Calculated properties

BaRhSbO<sub>6</sub> (space group P312), osmium substituting for rhodium, sublattice concentration 1/6 / DFT (r2SCAN) / net spin moment of the cell 9 μB / largest spin moment on one atom 0.963 μB